Calculations on a neutral vacancy on the Mg sublattice (VMg) in Zn4Mg3O7 (R3) (simulation box of 28 atoms) with PBEsol+SOC yield a net spin magnetisation per cell of 1.998 Bohr magnetons, a maximum spin magnetic moment on a single atom of 0.253 Bohr magnetons and a magnitude of the largest atomic orbital magnetic moment of 0.005 Bohr magnetons. Calculations on a neutral vacancy on the Ti sublattice (VTi) (site 1 of 2) in Pd12FeTi3 (P-6m2) (simulation box of 48 atoms) with DFT-PBEsol (remark: doubtful) yield a net spin magnetisation per cell of 12.38 Bohr magnetons. Calculations on Mg2Zn5FeSe4Te4 (Cm) (close pair) with DFT-r2SCAN yield a net spin magnetisation per cell of 8 Bohr magnetons and a maximum spin magnetic moment on a single atom of 3.515 Bohr magnetons. With DFT-r2SCAN, we obtain for a neutral B vacancy in AlB3N4 (P-43m) (32-atom cell) a net spin magnetisation per cell of 3 Bohr magnetons and a maximum spin magnetic moment on a single atom of 0.449 Bohr magnetons. With DFT-PBEsol, we obtain for a neutral vacancy on the O sublattice (VO) in MnZnAsO (P4mm) (simulation box of 32 atoms) a net spin magnetisation per cell of 0.001 Bohr magnetons and a maximum spin magnetic moment on a single atom of 3.503 Bohr magnetons. With DFT-PBEsol, we obtain for a Re dopant on a Ta site (ReTa) in M'-TaGdO4 (1 of 4 replaced) a net spin magnetisation per cell of 30 Bohr magnetons and a maximum spin magnetic moment on a single atom of 6.889 Bohr magnetons. With DFT-PBEsol, we obtain for an As dopant on a Te site (AsTe) in Ga2S2Te (I4_1md) (1 of 6 replaced) a net spin magnetisation per cell of 1 Bohr magnetons and a maximum spin magnetic moment on a single atom of 0.413 Bohr magnetons. With DFT-r2SCAN, we obtain for a neutral vacancy on the Na sublattice (VNa) in NbSmNaKO5 (P4/nmm) (simulation box of 36 atoms) a net spin magnetisation per cell of 19 Bohr magnetons and a maximum spin magnetic moment on a single atom of 4.747 Bohr magnetons. With SCAN+rVV10, we obtain for neutral antisite Se on the Cr sublattice (SeCr) (site 1 of 3) in Cr5TlSe8 (C2/m) (simulation box of 28 atoms) a net spin magnetisation per cell of 28 Bohr magnetons and a maximum spin magnetic moment on a single atom of 3.206 Bohr magnetons. Calculations on a neutral vacancy on the Cs sublattice (VCs) (site 4 of 4) in FeCs4O3 (P-1) (simulation box of 32 atoms) with DFT-r2SCAN yield a net spin magnetisation per cell of 15 Bohr magnetons and a maximum spin magnetic moment on a single atom of 3.285 Bohr magnetons. Calculations on a La dopant on a vanadium site (La(V)) in scheelite-type VLuO4 (25% La-doped) with PBEsol+SOC yield a net spin magnetisation per cell of 1.994 Bohr magnetons, a maximum spin magnetic moment on a single atom of 0.497 Bohr magnetons and a magnitude of the largest atomic orbital magnetic moment of 0.010 Bohr magnetons. With DFT-r2SCAN, we obtain for a neutral vacancy on the Bi sublattice (VBi) in BiGa2SbO8 (Cmmm) (simulation box of 48 atoms) a net spin magnetisation per cell of 5 Bohr magnetons and a maximum spin magnetic moment on a single atom of 0.834 Bohr magnetons.